Simulation summary

Within r2SCAN with HSE06 band edges, In substituting for Zr (In_Zr) in monoclinic zirconia (#14) (in the growth that favours it most, with chemical potentials relative to the elements of -2.98 eV for In and -9.04 eV for Zr) (remark: not checked against measurements) is found to have a formation energy E_f of the defect with charge -1 for a Fermi level at the top of the valence band of 2.93 eV and a defect formation enthalpy with the Fermi energy at midgap of 0.32 eV.
Mn substituting for In (Mn_In) in c-indium oxide (charge 0, spin 2, on the In site with 6 O at a mean 2.19 Å, about C2 symmetry, nucleus: In with 6 O at 2.13 to 2.28 Å, 3.77 Å from the atom with the most spin, mean of 2 alike) was studied in DD-PBE0 on HSE06 geometries, where its CQ(¹¹⁵In) equals 173 MHz and its site spin magnetisation (Voronoi-cell integration) equals 0.002 electrons.
An O atom (bonded to C and Al; one of 3 alike) of gaseous trimethoxoaluminium (Al(OMe)3) (isolated molecule) was studied in RPBE ΔSCF on r2SCAN+rVV10 geometries (remark: its lab check passed, but lacked some of these elements), where its O 1s BE (vs. E_vac, one-point calibration to experiment) equals 537.47 eV and its ΔBE(O 1s) vs. gas-phase H2O (reference O bonded to 2 H) equals -2.43 eV.
Within HSE06-D3(BJ) on r2SCAN+rVV10 geometries, AA-stacked bilayer MoSe2 (parallel, AbA AbA) (at +4% biaxial strain, sites lettered from the bottom, anions in capitals) (remark: not checked against measurements; sensitive to the layer spacing, which this method didn't relax) is found to have a relative energy with respect to AbA BcB stacking of 152.52 meV per unit cell.